Relaxed structures from a DFT study of Mg on Ga's site at the Ga core of the 30° Shockley partial in GaSb (F-43m)

They can include metastable forms and reference structures, such as a clean host or a free molecule. Learned potentials proposed many of the starting structures, and made any amorphous part.

The defect in the dipole's cell (Ga287MgSb288, charge -1), relaxed in r2SCAN:
576
Lattice="23.1983 -21.2788 1.0439 21.9976 21.2788 -0.9209 0 0 17.3492" pbc="T T T"
Sb 13.517 10.184 -0.384
Ga 31.075 11.068 -0.309
Sb 18.607 6.638 -0.194
Sb 26.134 6.62 -0.159
Ga 21.119 7.511 -0.159
Ga 28.631 7.498 -0.215
Sb 21.088 10.166 -0.174
Sb 28.594 10.152 -0.223
Ga 23.595 11.046 -0.168
Ga 16.045 11.055 -0.247
Sb 16.07 13.717 -0.218
Ga 26.094 14.588 -0.163
Sb 23.712 3.083 -0.072
Ga 18.675 3.985 -0.122
Ga 26.209 3.966 -0.095
Sb 23.594 13.702 -0.132
Ga 18.594 14.597 -0.144
Sb 26.122 17.244 -0.085
Sb 18.659 17.254 -0.056
Ga 21.181 18.154 -0.028
Ga 23.825 0.43 0.06
Ga 16.461 0.452 0.061
Sb 14.019 -0.48 0.151
Ga 14.036 -3.143 0.305
Ga 29.061 -3.096 0.271
Sb 31.693 -7.501 0.439
Sb 34.25 -3.869 0.447
Ga 11.609 -6.827 0.501
Ga 34.213 -6.55 0.538
Sb 11.628 -4.213 0.509
Sb 9.078 -7.579 0.642
Ga 6.609 -3.127 0.773
Ga 36.838 -3.064 0.897
Sb 6.654 -0.449 0.934
Ga 4.218 0.482 1.045
Sb 44.605 -0.458 1.181
Ga 42.126 0.44 1.248
Sb 37.076 -0.449 1.268
Sb 4.568 3.124 1.303
Ga 7.123 3.992 1.374
Sb 7.18 6.653 1.478
Ga 37.319 4.087 1.602
Sb 37.372 6.719 1.649
Ga 9.716 7.505 1.693
Sb 12.362 3.048 1.832
Sb 34.85 3.286 1.795
Ga 32.364 7.565 1.807
Sb 32.34 10.205 1.83
Ga 12.255 11.104 1.756
Sb 14.813 6.638 1.865
Sb 29.893 6.625 1.943
Sb 17.313 10.177 1.936
Sb 10.37 -0.673 2.006
Ga 14.868 3.979 1.951
Ga 29.966 3.964 2.018
Sb 22.377 6.623 2.019
Ga 17.332 7.519 1.959
Ga 24.881 7.501 2.011
Sb 24.845 10.155 1.996
Ga 27.344 11.034 1.953
Ga 19.83 11.053 1.991
Sb 19.842 13.711 2.028
Sb 27.333 13.686 1.985
Ga 22.352 14.596 2.047
Sb 19.945 3.092 2.071
Sb 27.473 3.084 2.076
Ga 22.448 3.969 2.084
Sb 22.404 17.253 2.133
Ga 24.91 18.152 2.111
Sb 25.128 -0.454 2.219
Sb 32.433 -0.495 2.164
Ga 20.094 0.443 2.246
Ga 27.623 0.429 2.185
Ga 22.761 -17.271 2.345
Sb 17.608 -0.449 2.291
Ga 12.737 0.441 2.264
Sb 20.26 -18.17 2.376
Sb 22.828 -14.616 2.427
Ga 25.337 -13.731 2.44
Ga 22.83 -6.638 2.44
Sb 22.769 -3.985 2.372
Ga 17.753 -3.102 2.396
Ga 25.272 -3.106 2.378
Ga 17.859 -13.691 2.488
Sb 25.36 -11.075 2.472
Sb 17.859 -11.045 2.518
Ga 20.355 -10.169 2.471
Ga 27.873 -10.198 2.52
Sb 20.33 -7.518 2.455
Sb 27.86 -7.544 2.494
Ga 15.313 -6.661 2.536
Sb 15.272 -4.007 2.482
Sb 30.33 -4.013 2.481
Ga 32.826 -3.078 2.525
Mg 34.857 0.642 2.477
Ga 30.372 -6.66 2.58
Ga 10.338 -3.262 2.615
Sb 32.941 -11.095 2.687
Ga 12.849 -10.223 2.661
Sb 12.834 -7.58 2.693
Sb 35.473 -7.496 2.745
Ga 7.825 -6.711 2.827
Sb 7.842 -4.068 2.886
Ga 38.01 -6.657 2.988
Ga 8.115 0.456 2.993
Sb 38.066 -4.002 3.075
Ga 40.609 -3.124 3.166
Sb 3.059 -0.459 3.218
Ga 0.586 0.454 3.284
Sb 40.882 -0.47 3.401
Ga 38.399 0.373 3.471
Sb 8.434 3.071 3.529
Sb 38.521 3.078 3.713
Ga 36.109 7.554 3.842
Ga 11 3.888 3.924
Sb 10.996 6.578 3.895
Ga 33.661 4.159 3.992
Sb 33.588 6.773 3.988
Ga 13.516 7.505 4.007
Sb 13.518 10.184 3.953
Ga 31.093 11.058 4.023
Sb 18.601 6.63 4.144
Ga 28.642 7.509 4.116
Sb 28.601 10.163 4.111
Ga 16.042 11.062 4.094
Sb 16.061 13.726 4.127
Sb 16.153 3.092 4.163
Sb 31.235 3.071 4.166
Ga 18.669 3.974 4.219
Ga 26.213 3.964 4.237
Sb 26.146 6.62 4.175
Ga 21.114 7.508 4.179
Sb 21.09 10.164 4.161
Ga 23.597 11.047 4.168
Sb 23.606 13.705 4.202
Ga 18.585 14.598 4.2
Ga 26.11 14.593 4.172
Sb 26.16 17.254 4.247
Sb 23.718 3.085 4.262
Sb 18.642 17.255 4.292
Ga 21.16 18.152 4.316
Sb 21.39 -0.451 4.4
Sb 28.795 -0.456 4.417
Ga 16.293 0.447 4.429
Ga 23.876 0.434 4.379
Ga 31.281 0.38 4.36
Sb 24 -18.161 4.507
Ga 26.52 -17.261 4.524
Ga 21.508 -3.103 4.531
Sb 13.793 -0.475 4.545
Ga 19.003 -17.282 4.563
Sb 19.078 -14.62 4.639
Sb 26.594 -14.605 4.612
Ga 21.576 -13.729 4.605
Sb 21.595 -11.07 4.637
Ga 24.099 -10.187 4.637
Sb 24.083 -7.531 4.62
Ga 26.592 -6.654 4.648
Ga 19.074 -6.644 4.626
Sb 19.017 -3.991 4.562
Sb 26.539 -3.999 4.571
Ga 14.01 -3.124 4.646
Ga 29.045 -3.101 4.612
Ga 29.118 -13.723 4.68
Sb 29.154 -11.061 4.703
Ga 16.603 -10.181 4.7
Sb 16.581 -7.532 4.69
Sb 14.119 -11.089 4.795
Ga 31.681 -10.175 4.829
Sb 31.694 -7.502 4.772
Ga 11.547 -6.652 4.847
Sb 34.231 -3.866 4.77
Ga 34.213 -6.548 4.873
Sb 11.524 -3.981 4.861
Sb 9.072 -7.573 4.978
Ga 6.67 -3.141 5.103
Ga 34.796 0.685 5.133
Ga 36.809 -3.053 5.235
Sb 6.922 -0.475 5.209
Ga 4.423 0.454 5.335
Sb 44.518 -0.458 5.549
Ga 42.04 0.446 5.626
Sb 4.597 3.112 5.629
Sb 37.139 -0.437 5.676
Ga 7.138 3.984 5.692
Sb 7.192 6.648 5.803
Ga 37.327 4.041 5.911
Sb 37.358 6.684 5.987
Ga 9.724 7.504 6.024
Sb 34.865 3.175 6.106
Ga 12.256 11.108 6.092
Sb 12.323 3.029 6.188
Sb 14.8 6.622 6.207
Ga 32.355 7.581 6.183
Sb 32.337 10.216 6.188
Ga 14.849 3.955 6.295
Ga 29.957 3.968 6.306
Sb 29.886 6.629 6.28
Ga 17.323 7.507 6.296
Ga 24.883 7.499 6.341
Sb 17.311 10.167 6.27
Sb 24.845 10.152 6.331
Ga 19.829 11.046 6.326
Ga 27.344 11.029 6.291
Sb 27.328 13.68 6.328
Sb 19.951 3.091 6.405
Sb 27.465 3.084 6.414
Ga 22.452 3.969 6.419
Sb 22.381 6.622 6.353
Sb 19.847 13.704 6.359
Ga 22.358 14.594 6.378
Ga 24.921 18.157 6.434
Sb 32.728 -0.378 6.496
Ga 20.122 0.442 6.541
Sb 22.416 17.251 6.457
Sb 17.642 -0.454 6.56
Sb 25.081 -0.461 6.588
Ga 27.557 0.428 6.565
Sb 20.243 -18.166 6.717
Ga 22.75 -17.267 6.686
Sb 22.762 -3.992 6.716
Ga 17.755 -3.106 6.72
Ga 25.263 -3.112 6.719
Sb 22.825 -14.611 6.767
Ga 17.846 -13.712 6.822
Ga 25.334 -13.718 6.779
Sb 25.366 -11.062 6.81
Ga 20.347 -10.179 6.812
Sb 20.322 -7.525 6.8
Sb 27.881 -7.521 6.832
Ga 22.822 -6.645 6.783
Sb 15.275 -4.011 6.802
Sb 30.368 -3.963 6.813
Ga 12.57 0.424 6.763
Sb 17.851 -11.061 6.859
Ga 27.882 -10.18 6.86
Ga 15.319 -6.664 6.861
Ga 30.399 -6.624 6.911
Ga 32.878 -3.01 6.866
Sb 32.944 -11.096 7.023
Ga 12.849 -10.225 6.961
Sb 12.838 -7.584 6.958
Sb 35.47 -7.493 7.082
Ga 10.308 -3.258 7.139
Ga 7.82 -6.723 7.171
Ga 38.001 -6.636 7.332
Sb 7.819 -4.083 7.259
Sb 38.041 -3.972 7.425
Ga 40.59 -3.113 7.512
Sb 3.114 -0.451 7.477
Ga 7.945 0.483 7.496
Ga 0.638 0.455 7.557
Sb 10.294 -0.666 7.751
Sb 40.786 -0.454 7.792
Ga 38.291 0.465 7.908
Sb 8.397 3.095 7.884
Sb 38.51 3.13 8.075
Sb 10.987 6.585 8.236
Ga 36.105 7.559 8.175
Ga 10.98 3.9 8.273
Ga 33.645 4.024 8.301
Sb 33.615 6.679 8.314
Ga 13.511 7.507 8.344
Sb 13.518 10.184 8.287
Ga 16.045 11.058 8.425
Ga 31.074 11.069 8.364
Sb 16.171 3.089 8.498
Sb 31.18 3.115 8.5
Sb 18.609 6.635 8.478
Sb 26.133 6.62 8.515
Ga 21.12 7.51 8.514
Ga 28.63 7.497 8.455
Sb 21.09 10.164 8.498
Sb 28.594 10.151 8.45
Ga 23.597 11.044 8.504
Sb 16.072 13.722 8.45
Sb 23.597 13.701 8.54
Ga 18.597 14.597 8.529
Ga 26.096 14.586 8.509
Ga 31.368 0.464 8.599
Sb 23.712 3.082 8.602
Ga 18.675 3.983 8.551
Ga 26.209 3.966 8.576
Sb 26.125 17.243 8.587
Sb 18.663 17.254 8.612
Ga 21.186 18.153 8.644
Sb 28.881 -0.449 8.715
Ga 23.821 0.429 8.737
Ga 16.46 0.451 8.734
Sb 24.011 -18.161 8.833
Ga 26.531 -17.262 8.847
Sb 14.019 -0.48 8.824
Sb 21.332 -0.452 8.753
Ga 19.012 -17.274 8.91
Sb 26.6 -14.605 8.939
Ga 21.575 -13.726 8.945
Sb 19 -3.989 8.903
Sb 26.549 -3.989 8.907
Ga 21.494 -3.104 8.871
Ga 29.06 -3.098 8.945
Sb 19.075 -14.615 8.98
Ga 29.126 -13.733 9.01
Sb 21.599 -11.069 8.975
Sb 29.157 -11.066 9.038
Ga 16.59 -10.188 9.037
Ga 24.104 -10.182 8.976
Sb 16.564 -7.535 9.031
Sb 24.092 -7.526 8.957
Ga 19.058 -6.644 8.966
Ga 26.602 -6.644 8.984
Ga 14.036 -3.143 8.979
Sb 14.094 -11.069 9.131
Sb 31.69 -7.5 9.111
Sb 34.224 -3.877 9.115
Ga 31.681 -10.177 9.163
Ga 11.609 -6.827 9.175
Ga 34.211 -6.559 9.214
Sb 11.628 -4.213 9.183
Sb 9.077 -7.578 9.316
Ga 6.61 -3.126 9.444
Ga 36.773 -3.028 9.595
Sb 6.659 -0.449 9.604
Ga 4.225 0.484 9.714
Sb 44.614 -0.46 9.853
Ga 42.138 0.441 9.911
Sb 4.571 3.125 9.976
Ga 7.125 3.992 10.047
Sb 36.925 -0.38 10.056
Sb 7.182 6.654 10.152
Ga 37.317 4.045 10.287
Sb 37.351 6.687 10.327
Ga 9.718 7.505 10.367
Ga 12.259 11.102 10.43
Sb 12.362 3.048 10.506
Sb 34.828 3.224 10.506
Sb 14.814 6.637 10.538
Ga 32.357 7.574 10.48
Sb 32.337 10.212 10.507
Ga 14.869 3.979 10.625
Sb 29.887 6.633 10.62
Ga 17.334 7.515 10.631
Sb 17.316 10.172 10.605
Ga 27.343 11.034 10.627
Sb 10.371 -0.672 10.678
Sb 19.943 3.091 10.745
Ga 29.953 3.975 10.689
Sb 22.376 6.624 10.693
Ga 24.878 7.502 10.683
Sb 24.844 10.156 10.67
Ga 19.832 11.051 10.664
Sb 19.846 13.708 10.699
Sb 27.333 13.687 10.659
Ga 22.356 14.593 10.719
Sb 32.511 -0.435 10.84
Sb 27.465 3.086 10.752
Ga 22.447 3.97 10.757
Sb 22.411 17.25 10.803
Ga 24.916 18.15 10.783
Sb 25.118 -0.456 10.9
Ga 12.738 0.441 10.937
Ga 20.088 0.442 10.92
Ga 27.609 0.431 10.867
Sb 20.267 -18.17 11.048
Ga 22.767 -17.267 11.018
Sb 22.766 -3.989 11.048
Sb 17.603 -0.449 10.964
Sb 22.833 -14.611 11.101
Ga 25.342 -13.724 11.114
Sb 25.367 -11.066 11.147
Ga 20.347 -10.179 11.146
Sb 20.325 -7.525 11.131
Ga 22.826 -6.643 11.116
Ga 17.751 -3.103 11.07
Ga 25.269 -3.107 11.055
Ga 17.844 -13.713 11.164
Sb 17.849 -11.062 11.193
Ga 27.883 -10.184 11.195
Sb 27.876 -7.526 11.17
Ga 15.311 -6.662 11.21
Sb 15.271 -4.007 11.157
Sb 30.352 -3.976 11.159
Ga 32.865 -3.051 11.215
Ga 12.848 -10.223 11.334
Ga 30.393 -6.635 11.254
Ga 10.338 -3.26 11.289
Sb 32.943 -11.094 11.362
Sb 12.833 -7.579 11.368
Sb 35.479 -7.499 11.417
Ga 34.808 0.71 11.35
Ga 7.823 -6.706 11.499
Sb 7.841 -4.064 11.56
Ga 38.013 -6.65 11.652
Sb 38.069 -3.989 11.733
Ga 8.116 0.456 11.667
Ga 40.619 -3.125 11.834
Sb 3.074 -0.461 11.887
Ga 0.608 0.456 11.946
Sb 40.896 -0.469 12.059
Ga 38.421 0.389 12.149
Sb 8.435 3.071 12.203
Sb 38.542 3.081 12.399
Ga 36.11 7.553 12.518
Ga 11 3.887 12.598
Sb 10.997 6.577 12.569
Sb 13.519 10.18 12.627
Ga 33.633 4.169 12.672
Sb 33.586 6.78 12.656
Ga 13.517 7.503 12.681
Ga 31.087 11.071 12.693
Sb 16.152 3.093 12.838
Sb 31.212 3.089 12.846
Sb 18.601 6.63 12.819
Ga 28.635 7.514 12.792
Sb 21.089 10.165 12.836
Sb 28.598 10.167 12.787
Ga 23.597 11.047 12.843
Ga 16.045 11.054 12.76
Sb 16.068 13.716 12.786
Ga 26.11 14.594 12.847
Sb 23.713 3.087 12.937
Ga 18.668 3.975 12.893
Ga 26.206 3.969 12.913
Sb 26.14 6.624 12.85
Ga 21.114 7.508 12.854
Sb 23.606 13.706 12.877
Ga 18.591 14.593 12.87
Sb 26.16 17.254 12.923
Ga 31.285 0.405 13.026
Sb 18.652 17.25 12.958
Ga 21.169 18.15 12.985
Sb 21.379 -0.452 13.074
Sb 28.806 -0.452 13.085
Ga 16.291 0.448 13.104
Ga 23.86 0.435 13.053
Sb 24.007 -18.159 13.178
Ga 19.023 -17.276 13.237
Ga 26.525 -17.258 13.197
Sb 19.014 -3.993 13.237
Sb 26.544 -3.994 13.247
Ga 21.504 -3.104 13.206
Sb 13.791 -0.474 13.219
Sb 19.082 -14.616 13.314
Sb 26.598 -14.602 13.286
Ga 21.58 -13.726 13.278
Sb 21.597 -11.068 13.312
Ga 24.103 -10.183 13.311
Sb 24.087 -7.527 13.294
Ga 19.072 -6.646 13.3
Ga 26.598 -6.648 13.324
Ga 14.009 -3.123 13.32
Ga 29.053 -3.097 13.294
Ga 29.121 -13.721 13.354
Sb 29.158 -11.057 13.378
Ga 16.602 -10.184 13.373
Sb 16.579 -7.534 13.364
Sb 31.699 -7.497 13.449
Sb 14.117 -11.09 13.468
Ga 31.684 -10.173 13.502
Ga 11.546 -6.648 13.521
Ga 34.223 -6.56 13.548
Sb 11.523 -3.978 13.535
Sb 34.249 -3.876 13.452
Sb 9.068 -7.563 13.651
Ga 6.67 -3.14 13.778
Ga 36.826 -3.077 13.909
Sb 6.925 -0.474 13.886
Ga 34.904 0.707 13.87
Ga 4.425 0.454 14.011
Sb 44.547 -0.461 14.206
Sb 37.202 -0.459 14.344
Ga 42.08 0.449 14.271
Sb 4.597 3.113 14.304
Ga 7.139 3.984 14.367
Sb 7.192 6.647 14.477
Ga 37.351 4.052 14.591
Sb 37.363 6.693 14.664
Ga 9.724 7.503 14.697
Sb 34.876 3.21 14.768
Ga 32.344 7.599 14.846
Ga 12.257 11.102 14.767
Sb 12.323 3.029 14.864
Sb 14.8 6.622 14.882
Sb 17.31 10.168 14.944
Sb 32.332 10.23 14.854
Ga 14.849 3.955 14.971
Ga 29.948 3.974 14.999
Sb 22.379 6.624 15.029
Sb 29.881 6.635 14.955
Ga 17.323 7.508 14.971
Ga 24.881 7.5 15.019
Sb 24.843 10.154 15.008
Ga 19.829 11.046 15.001
Ga 27.342 11.031 14.968
Sb 19.846 13.705 15.035
Sb 27.327 13.682 15.005
Sb 32.754 -0.372 15.13
Sb 19.949 3.093 15.081
Sb 27.458 3.087 15.088
Ga 22.451 3.971 15.095
Ga 22.357 14.595 15.053
Sb 22.414 17.252 15.134
Ga 24.92 18.158 15.11
Sb 17.64 -0.453 15.236
Ga 20.119 0.443 15.218
Ga 27.549 0.431 15.231
Sb 25.075 -0.46 15.252
Sb 20.258 -18.164 15.389
Ga 22.761 -17.264 15.358
Sb 22.83 -14.607 15.44
Sb 22.761 -3.991 15.389
Ga 17.755 -3.105 15.395
Ga 25.262 -3.11 15.393
Ga 12.569 0.424 15.439
Ga 17.853 -13.708 15.498
Ga 25.339 -13.715 15.453
Sb 17.852 -11.057 15.533
Sb 25.37 -11.057 15.484
Ga 20.349 -10.177 15.486
Ga 27.887 -10.175 15.535
Sb 20.322 -7.524 15.474
Sb 27.888 -7.514 15.506
Ga 15.319 -6.663 15.534
Ga 22.823 -6.644 15.456
Sb 15.275 -4.009 15.476
Sb 30.384 -3.951 15.492
Ga 32.906 -3.01 15.547
Ga 12.848 -10.221 15.634
Sb 12.837 -7.581 15.631
Ga 30.408 -6.616 15.59
Sb 32.944 -11.097 15.697
Sb 35.473 -7.501 15.76
Ga 7.818 -6.721 15.848
Ga 10.307 -3.257 15.815
Sb 7.818 -4.082 15.936
Ga 38.012 -6.67 15.994
Sb 38.068 -4.016 16.081
Ga 40.604 -3.123 16.179
Sb 3.113 -0.45 16.153
Ga 0.636 0.456 16.234
Ga 7.943 0.482 16.174
Sb 10.293 -0.665 16.428
Sb 40.852 -0.463 16.426
Ga 38.392 0.466 16.554
Sb 8.396 3.094 16.56
Sb 38.526 3.134 16.752
Ga 10.979 3.9 16.948
Sb 10.986 6.585 16.911
Ga 36.108 7.569 16.852
Ga 33.644 4.061 16.985
Sb 33.61 6.705 16.963
Ga 13.51 7.507 17.02
Sb 16.171 3.089 17.174
Sb 31.192 3.108 17.172
Ga 31.376 0.45 17.276
Sb 21.335 -0.45 17.426
Sb 28.878 -0.446 17.361
Sb 24.012 -18.161 17.509
Ga 26.531 -17.263 17.523
Ga 21.495 -3.102 17.545
Ga 19.022 -17.269 17.58
Sb 26.6 -14.606 17.614
Ga 21.581 -13.723 17.618
Sb 21.602 -11.066 17.649
Ga 24.106 -10.181 17.65
Sb 24.092 -7.525 17.629
Ga 19.06 -6.641 17.64
Sb 19.001 -3.987 17.576
Sb 26.55 -3.988 17.578
Sb 19.083 -14.609 17.654
Ga 29.126 -13.733 17.684
Sb 29.157 -11.067 17.713
Ga 16.592 -10.182 17.711
Sb 16.565 -7.53 17.704
Ga 26.602 -6.644 17.657
Sb 14.095 -11.06 17.803
Ga 31.682 -10.177 17.837
